{"compound": "RuCo6Ni", "space_group": "Pm", "method": "TPSS", "density of states within about 0.2 eV of the Fermi level [states/eV per atom]": 1.191, "spin polarisation near the Fermi level [%]": -48.78, "largest spin moment on one atom [μB]": 1.713}
{"compound": "InSn", "space_group": "P63/mmc", "method": "r²SCAN", "density of states within about 0.2 eV of the Fermi level [states/eV per atom]": 0.494, "mean Fermi velocity [10⁵ m/s]": 10.61, "shear modulus (Hill average) [GPa]": 10.80, "Young's modulus (Hill average) [GPa]": 30.02, "elastic constant C11 [GPa]": 55.86, "elastic constant C12 [GPa]": 37.74}
{"compound": "Co3Fe", "space_group": "Pm-3m", "method": "GGA-PBEsol", "density of states within about 0.2 eV of the Fermi level [states/eV per atom]": 1.026, "mean Fermi velocity [10⁵ m/s]": 3.461, "largest spin moment on one atom [μB]": 2.578}
{"compound": "NbNiSi", "space_group": "F-43m", "system": "at 6 GPa", "method": "WC", "density of states within about 0.2 eV of the Fermi level [states/eV per atom]": 0.861, "mean Fermi velocity [10⁵ m/s]": 3.348}
{"compound": "TaTiB2", "space_group": "R-3m", "method": "vdW-DF-cx", "density of states within about 0.2 eV of the Fermi level [states/eV per atom]": 0.367, "mean Fermi velocity [10⁵ m/s]": 6.549}
{"compound": "SnTiC2", "space_group": "R-3m", "system": "-3.6% biaxial strain in the (0001) plane", "method": "GGA-PBEsol", "density of states within about 0.2 eV of the Fermi level [states/eV per atom]": 0.246, "mean Fermi velocity [10⁵ m/s]": 5.234, "energy relative to the unstrained cell [meV/atom]": 48.87, "mean in-plane stress, positive in tension [GPa]": -18.87}
{"compound": "HfWO4", "space_group": "P4/mmm", "method": "revTPSS", "density of states within about 0.2 eV of the Fermi level [states/eV per atom]": 0.720}
{"compound": "InGaNAs", "space_group": "Pmm2", "method": "GGA-PBE", "density of states within about 0.2 eV of the Fermi level [states/eV per atom]": 0.242, "mean Fermi velocity [10⁵ m/s]": 5.182}
{"compound": "MoCoSi", "space_group": "P-62m", "method": "r²SCAN", "density of states within about 0.2 eV of the Fermi level [states/eV per atom]": 0.940}
{"compound": "BaSrNb2O6", "space_group": "P4/mmm", "system": "at 20 GPa", "method": "r²SCAN", "density of states within about 0.2 eV of the Fermi level [states/eV per atom]": 0.227}
{"compound": "HfWFe2", "space_group": "P4/mmm", "method": "LAK", "density of states within about 0.2 eV of the Fermi level [states/eV per atom]": 0.754, "mean Fermi velocity [10⁵ m/s]": 3.113, "spin polarisation near the Fermi level [%]": 15.33, "largest spin moment on one atom [μB]": 2.060}
{"compound": "TlAl2CAs", "space_group": "P4mm", "system": "+2% biaxial strain in the (001) plane", "method": "GGA-PBEsol", "remark": "doubtful: the average over energy may be far from the value at the Fermi level itself, and can even change the other way", "density of states within about 0.2 eV of the Fermi level [states/eV per atom]": 0.068}
{"compound": "ZrWN", "space_group": "P3m1", "method": "LDA", "density of states within about 0.2 eV of the Fermi level [states/eV per atom]": 0.325, "mean Fermi velocity [10⁵ m/s]": 6.078}
{"compound": "PdNiGe2", "space_group": "P21/m", "method": "vdW-DF-cx", "density of states within about 0.2 eV of the Fermi level [states/eV per atom]": 0.347}
{"compound": "Pd3In2Bi2", "space_group": "C2/m", "system": "on the lattice of Ni3In2Bi2", "method": "LDA", "density of states within about 0.2 eV of the Fermi level [states/eV per atom]": 0.388}
{"compound": "Sn2GeSi", "space_group": "Pmm2", "system": "+1% biaxial strain in the (001) plane", "method": "GGA-PBEsol", "density of states within about 0.2 eV of the Fermi level [states/eV per atom]": 0.059}